CdSn4Te5 in I4, (110) surface, 7.0 Å film | r2SCAN+SOC (remark: doubtful: it includes the strain energy of another functional's geometry) | surface energy σ 0.23 J/m2
orthorhombic strontium nickel silicide (Sr2NiSi3) in Pmm2 | hybrid DFT (HSE06) | electronic density of states near the Fermi level (within about 0.4 eV) 0.275 states/eV per atom